amorphous SiO2 slab bearing 4.1 OH per square nanometer of surface, band of the symmetric C-H stretch of CH3 bonded to Si (2 modes per cell) at the reacting site after the step O-H* + SiMe3(NMe2) → O-SiMe2(NMe2)* + CH4, A_cell = 1.5 nm² / GGA-PBEsol (remark: not checked against measurements; one small patch, and a learned potential made the glass; the product may have lower forms) / infrared intensity (per cell, field normal to the surface): 1.8 km/mol
Si(100)-(2×1) with 0.5 ML NH2 and 0.5 ML H (one of each on every dimer, NH2 all on one side of the row), band of the scissor of NH2 bonded to Si (2 modes per cell) at the reacting site after the step N-H* + HfCl4 → N-HfCl3* + HCl, A_cell = 1.2 nm² / rev-vdW-DF2 (remark: not checked against measurements; the product may have lower forms) / infrared intensity (per cell, field normal to the surface): 18 km/mol
adsorbate-free β-Si3N4(0001) surface, band of the rock of CH3 bonded to N (mixed with the rock of CH3 bonded to C; twist of CH2 bonded to C and N; the highest in wavenumber of 3 such; one mode per cell) at the reacting site after the step Hf(NEtMe)4 → Hf(NEtMe)3* + NEtMe*, A_cell = 1.5 nm² / rev-vdW-DF2 (remark: not checked against measurements; the product may have lower forms) / infrared intensity (per cell, field normal to the surface): 2.4 km/mol
hydroxyl-covered (0001) face of alpha-Al2O3 with 15.3 bridged OH groups/nm², band of the rock of CH3 bonded to O (2 modes per cell) at the reacting site after the step O-H* + Hf(MeCp)2Me(OMe) → O-Hf(MeCp)2(OMe)* + CH4, A_cell = 1.4 nm² / GGA-PBEsol (remark: not checked against measurements; the product may have lower forms; rough, from few k-points) / infrared intensity (per cell, summed over both in-plane directions): 460 km/mol